First-principles data

Q: What does revTPSS give for ordered HfSn0.5Ge0.5O4 (space group #71) (+1% (100) biaxial strain)?
A: The computed bandgap energy is 2.02 eV.